DFT results

Within LAK on r2SCAN geometries, an O atom (bonded to 4 Zn; 2.84 Å from the defect) at interstitial H (charge +1; as a hydroxyl; nearest metals Zn at 2.3 Å, Zn at 2.4 Å, Zn at 2.5 Å, Zn at 2.7 Å and Zn at 3.0 Å) in amorphous Ga-Zn oxide (Ga:Zn = 1:5) (remark: such values missed their lab check; a learned potential made the glass) is found to have a quadrupole coupling C_Q of ¹⁷O of -2.34 MHz.